DFT results

DFT (PBEsol) run on OH-terminated α-cristobalite SiO₂(101) with 4.9 single Si-OH groups per nm², band of the O-H stretch of weakly hydrogen-bonded OH bonded to Si (the lower in wavenumber of 2 such; one mode per cell) at the reacting site before the step O-HfI3* + H2S → O-HfI2(SH)* + HI (earlier: HfI4 binds at O-H and loses I as HI), simulation cell of 1.6 nm² finished: average length of the bonds undergoing the stretching vibration = 0.986 Å